Computed values

Ru2Rh (space group Cmcm), -1.6% uniaxial strain along [100] by PET-OMat-S (machine-learned potential) → strain energy 4.786 meV atom⁻¹, applied uniaxial stress (σ > 0 for tension) -7.099 GPa